DFT results

With DFT (r2SCAN), we obtain for the recoil ejection of F from the surface of (100) silicon substrate, originally bare with buckled dimers in a p(2×2) pattern, that has taken up 0.8 × 10¹⁴ HF/cm² (kick along the outward normal to the F atom, which has 1 F-Si bond to the surface and is outermost, 1.18 nm² cell at 0 K) (remark: this method missed its lab check on differences between elements' cohesive energies) a rigid dissociation energy for loss of neutral F (no atoms relaxed) of 5.79 eV.